The point defect Pt_In in zincblende InSb (1 of 16 replaced) was studied in DFT (r2SCAN) (remark: doubtful), where its energy of substitution equals 0.9 eV. Within PET-OMat-S (machine-learned potential), Fe3Ni2Pd3 (Cmmm) is found to have a heat of formation of 0.0 eV per atom.